{"formula": "MgHgTe2(001)", "sg": "P-4m2, tetragonal", "xc": "DFT-r2SCAN", "specific surface energy [J/m²]": 0.14}